CdHfO3 in Pnma by HSE06 => computed band gap 4.06 eV
SmSbS in P4/nmm by r²SCAN => formation energy -1.68 eV per atom
zinc-blende ZnS in F-43m, temperature: 300, mass of: S, mass: 16.0 by Boltzmann equation in the hybrid HSE06, with S's mass set to 16 => mean lattice thermal conductivity at 300 K by the Boltzmann equation in HSE06, with one element's mass changed 41.69 W/(m K), lattice thermal conductivity in its best direction at 300 K by the Boltzmann equation in HSE06, with one element's mass changed 41.69 W/(m K), lattice thermal conductivity in its worst direction at 300 K by the Boltzmann equation in HSE06, with one element's mass changed 41.69 W/(m K), ratio of the best direction's lattice thermal conductivity to the worst's at 300 K by the Boltzmann equation in HSE06, with one element's mass changed 1.00, mean lattice thermal conductivity with one isotope of each element at 300 K by the Boltzmann equation in HSE06, with one element's mass changed 47.80 W/(m K), mean width of the phonons, as a share of their frequency, at 300 K by the Boltzmann equation in HSE06, with one element's mass changed 0.62 %
Bi₂Ta₃S₆ in P6₃/mcm by r²SCAN => volume 22.7 Å³ per atom
GdCuSb2 in P4/nmm by r2SCAN, with independent particles => film's extinction coefficient k at 365 nm 2.82, film's refractive index n at 365 nm 2.71
CuAl in Pm3̄m by r²SCAN => formation energy -0.17 eV per atom [experiment: CuAl (C2/m): formation enthalpy -9.8 kcal/mol, or -0.212 eV/atom (298 K)]
theta-Al2O3 in C2/m by HSE06 => computed least direct gap 6.88 eV [experiment: Al2O3 (α, R-3c): band gap 8.7 eV (single crystal)]
kesterite Cu₂ZnGeS₄ in I4̄ by r2SCANh => static dielectric constant 9.2